DFT results

HCl adsorbed on bare monoclinic ZrO2(-111), coverage 0.75 per nm², reacted: split into Cl (on Zr) and H (on O), 1 Cl-H bond opened by r²SCAN+rVV10 (remark: not checked against measurements) => reactive adsorption energy from the gas (negative if exothermic) -2.15 eV
H-terminated Si(100)-(2×1), one H per surface dimer atom, reaction Si-H* + Mo(C6H6)2 → Si-Mo(C6H6)(C6H6·H)*, surface cell area 1.18 nm², p = 10 Pa by transition-state theory on HSE06-D3(BJ)//r²SCAN+rVV10 (remark: r2SCAN+rVV10 missed its lab check on sticking probabilities; a lower path may exist; a structure isn't fully relaxed; with estimated vibrations) => log10 of the net rate per site in s⁻¹, ignoring competing reactions (150 °C) -17.0, log10 of the net rate per site in s⁻¹, ignoring competing reactions (250 °C) -13.6, log10 of the net rate per site in s⁻¹, ignoring competing reactions (350 °C) -11.2, log10 of the net rate per site in s⁻¹, ignoring competing reactions (450 °C) -9.6
gas-phase reaction SiCl2(NMe2)2 → SiCl2(NMe2) + NMe2 by a collision-limit estimate on PBE0-D3(BJ) (remark: not checked against measurements) => log10 of an upper bound on the high-pressure rate constant in s⁻¹ (200 °C) -22.2, log10 of an upper bound on the high-pressure rate constant in s⁻¹ (300 °C) -14.8, log10 of an upper bound on the high-pressure rate constant in s⁻¹ (400 °C) -9.6
the gas-phase dissociative electron attachment e⁻ + SnH(NMe2)2 → Sn(NMe2)2⁻ + H by PBE0-D3(BJ)//ωB97X-D3(BJ) (remark: not checked against measurements) => thermochemical threshold energy at 0 K 0.68 eV
Pr-doped tetragonal (P42/nmc) HfO2 with Pr on 12.5% of cation sites and compensating vacancies on 3.12% of O sites, zero pressure, one Hf28Pr4O62 SQS by r²SCAN+rVV10 (remark: the tetragonal cell is distorted, and is tetragonal only on average; the cell is held, and may deform if free) => effective polar phonon frequency 180 cm-1
rocksalt-structured GaN with 4.17% of its cation sites taken by Zn and 4.17% by Ti, zero pressure, one Ga44Zn2Ti2N48 SQS by DFT-LDA (remark: the same calculation in r2SCAN+rVV10 missed its lab check) => energy relative to the wurtzite phase 799.5 meV per formula unit
amorphous In-Ga-Zn-O (In:Ga:Zn = 5:1:6), O atom (bonded to 3 In at 2.14 to 2.21 Å), quenched, defect-free, sample ID 2 by HSE06 on r²SCAN geometries (remark: such values missed their lab check; a learned potential made the glass) => quadrupole coupling C_Q of ¹⁷O -1.32 MHz
amorphous In-Ga-Zn oxide (In:Ga:Zn = 2:1:2), Zn atom (bonded to 4 O; 3.72 Å from the defect) at interstitial H (charge -1; as H on metal; nearest metals Zn at 1.6 Å, Ga at 1.8 Å, In at 3.0 Å, Zn at 3.5 Å and In at 3.5 Å) by LAK on r²SCAN geometries (remark: such values missed their lab check; a learned potential made the glass; usually not the lowest form at this charge; includes a lasting rearrangement of the glass) => quadrupole coupling C_Q of ⁶⁷Zn 13.4 MHz
reaction Ru(acac)2* + H* → Ru(acac)* + Hacac* on Al-terminated RuAl(100), Hacac: acetylacetone (enol), acac: acetylacetonate by harmonic transition-state theory on rev-vdW-DF2 (remark: this method missed its lab check on barriers; only an estimate, as no saddle converged) => log10 of the forward rate constant in s⁻¹ (200 °C, per site at unit coverages) -12.9, log10 of the forward rate constant in s⁻¹ (300 °C, per site at unit coverages) -8.4, log10 of the forward rate constant in s⁻¹ (400 °C, per site at unit coverages) -5.3, log10 of the backward rate constant in s⁻¹ (300 °C, per site at unit coverages) -3.0
gas-phase dissociation PMe2(OtBu) → PMe2 + OtBu by ωB97M-V//ωB97X-D3(BJ) (remark: not checked against measurements) => bond dissociation energy at 0 K 3.70 eV
gas-phase ion-pair formation e⁻ + SH(NEt2) → S(NEt2)⁺ + H⁻ + e⁻ by r²SCAN-D4//ωB97X-D3(BJ) (remark: not checked against measurements) => thermochemical threshold energy at 0 K 9.55 eV
additional copper atom in the amorphous Cu50Zr50 matrix, initial guess: largest voids, structure relaxed, mean across sites by RPBE on r²SCAN geometries (remark: not checked against measurements; a learned potential made the glass) => solution energy (against bulk Cu) 0.05 eV
amorphous In-Ga-Zn oxide (In:Ga:Zn = 1:2:1), O atom (bonded to 2 Ga and 1 Zn; 3.45 Å from the defect) at interstitial H (charge -1; as H on metal; nearest metals In at 1.8 Å, Ga at 2.2 Å, Ga at 2.7 Å, Zn at 3.1 Å and In at 3.1 Å) by DFT (r2SCAN) (remark: not checked against measurements; a learned potential made the glass; usually not the lowest form at this charge; without the cell's charged background, about 0.2 eV higher per unit of positive charge; with the core hole its sign may differ) => initial-state O 1s binding-energy shift (relative to its element's mean in the defect-free film) 0.09 eV, initial-state O 1s binding-energy shift (relative to the same atom without the defect) -0.04 eV
amorphous InGaZnO4 of low density (5.24 g/cm³), O atom (bonded to 3 In and 1 Zn; 2.81 Å from the defect) at an O vacancy holding one H (charge +1; as H on metal; the missing O was bonded to 2 In and 1 Zn; nearest metals In at 2.0 Å, In at 2.1 Å, Zn at 2.2 Å, Zn at 3.1 Å and Ga at 3.2 Å) by DFT (r2SCAN) (remark: such values missed their lab check; a learned potential made the glass) => quadrupole coupling C_Q of ¹⁷O 2.27 MHz, field-gradient asymmetry η 0.73
cleavage of surface-bound TiCl into adsorbed Ti and Cl atoms on the Al-terminated (110) facet of γ-TiAl by harmonic transition-state theory on optB88-vdW//rev-vdW-DF2 (remark: the same calculation in rev-vdW-DF2 missed its lab check on barriers) => log10 of the forward rate constant in s⁻¹ (200 °C) 2.1, log10 of the forward rate constant in s⁻¹ (300 °C) 3.9, log10 of the forward rate constant in s⁻¹ (400 °C) 5.1, log10 of the backward rate constant in s⁻¹ (300 °C, per site at unit coverages) 12.1
one nitrogen atom on defect-free free-standing hexagonal bilayer SiO2, at the saddle point for passage through the sheet by r²SCAN+rVV10 => distance from the sheet's mid-plane 2.26 Å, Bader charge of N -0.06 e, magnetic moment in the PAW sphere of N 2.04 μB, shortest distance from the guest N to the sheet's O 2.66 Å, shortest distance from the guest N to the sheet's Si 3.11 Å, largest displacement of an atom of the sheet 0.07 Å